Computed values

When the Li₂CdZnP₂(11-20) surface in #160 (8.4 Å film) is calculated with PBE, the electron affinity χ is 3.12 eV.

When a neutral Hf-site vacancy (VHf) (4-fold site) in Hf₂SnSiO₈ in #119 (48-atom cell, from the pure elements) is calculated with PET-OMat-S (machine-learned potential), the defect formation enthalpy ΔHf is 16.43 eV.